crystal, case, theory, remark, result
amorphous SiO2 surface bearing 4.1 OH groups per nm², "reaction OH* + BuNH2 → C4H10N* + H2O (BuNH2 = butylamine), 1.45 nm² cell", HSE06-D3(BJ)//r²SCAN+rVV10, r2SCAN+rVV10 missed its lab check on barriers; a lower path may exist; one patch of a glass that a learned potential made; the slab has a lower form, "ETS − EIS, with the adsorbed state as initial state (IS) 1.78 eV; transition-state energy relative to the separated reactants 0.43 eV"
fluorinated (-111) facet of m-HfO2 carrying 18.3 F per square nanometre, "ligand transfer F* + SiCl2(CH3)2 → Cl* + SiFCl(CH3)2, which hands Cl to a top Hf atom (originally bonded to 5 F and 3 O), 1.31 nm² cell", HSE06-D3(BJ)//r²SCAN+rVV10, "r2SCAN+rVV10 missed its lab check on barriers; a lower path may exist; the starting site has a lower form; the surface is metastable, as it has a lower form", forward activation barrier starting from the adsorbed reactant 1.43 eV; transition-state energy relative to the separated reactants 0.72 eV; reverse barrier height referenced to an intermediate 0.78 eV
clean vicinal Si(001)-2×1 with rebonded SB steps, "reaction Si3H8(g) → SiH(SiH3)2* + H* (dissociative adsorption) at the two atoms of the upper terrace's last dimer (bare Si and bare Si), 4.73 nm² cell", RPBE//r²SCAN+rVV10, "r2SCAN+rVV10 missed its lab check on barriers; the steps were kept buckled, though a level form with spins is lower in some methods", "surface reaction barrier from the adsorbed reactant, E_act 0.03 eV; transition-state energy relative to the separated reactants 0.20 eV; barrier for the reverse reaction 1.78 eV; Ea,overall (largest energy increase from any state to a later one) 0.20 eV"
clean Si(001)-(2×1) with a top layer of Ge, "reaction Bi (adatom) + Ge (top layer) → Bi (top layer) + Ge (adatom) (an adatom's exchange into the top layer), 2.36 nm² cell", HSE06-D3(BJ)//r²SCAN+rVV10, not checked against measurements, E_act 0.84 eV; barrier for the reverse reaction 1.07 eV